compound; space group; method; bulk elastic modulus [GPa]
Ta₁₀NiPt; C2/m, #12; PBEsol; 222
ordered Sc₀.₆₂₅In₀.₃₇₅N; Immm, #71; PBEsol; 198